DFT results

Si$_{4}$GeSn$_{3}$ [P3m1], (0001) in-plane biaxial strain of +0.8%; r2SCAN+D3(BJ); theoretical band gap E$_{g}$ 0.0 eV
Ag$_{6}$Cu [R$\bar{3}$]; vdW-DF3-opt1; formation energy 0.0 eV per atom
Zr5Ni2Ag [P-4m2]; GGA-PBEsol; volume 18 Å³ per atom
GaBN$_{2}$ [P$\bar{4}$m2]; r2SCAN meta-GGA; directionally averaged hole effective mass (harmonic mean) 0.535 m₀
SeO$_{2}$Cl$_{2}$ [Fdd2]; r2SCAN+D3(BJ); first-shell Se bond distance (max.) 1.604 angstrom
Pu4BiAs3 [Pm-3m]; GGA-PBEsol; magnetic moment per atom 2.5 Bohr magnetons per atom
Mg$_{2}$MnSe$_{3}$ [Imm2], at 2 GPa; GGA-PBEsol; theoretical band gap E$_{g}$ 1.1 eV
KAlSnPbO$_{6}$ [R3]; SCAN; electron effective mass 0.24 m₀